* tetragonal Nb₂Pd (I4/mcm, tetragonal), at the lattice parameters of Nb₂Ni: HSE06 (remark: without LO-TO splitting) highest optical phonon frequency at Γ 407 1/cm
* rhombohedral AlBN₂ (R3m, rhombohedral), [0001] axis strained uniaxially by +0.75%: r2SCAN (remark: without LO-TO splitting) highest optical phonon frequency at Γ 1152 1/cm
* SrCaCd2 (Fm-3m): PET-MAD-S 1.6 (machine-learned potential) (remark: without LO-TO splitting) highest optical phonon frequency at Γ 148 1/cm
* tetragonal NiCo₂In₃ (P4/mmm, tetragonal): PET-OMat-S (machine-learned potential) (remark: without LO-TO splitting) highest optical phonon frequency at Γ 185 1/cm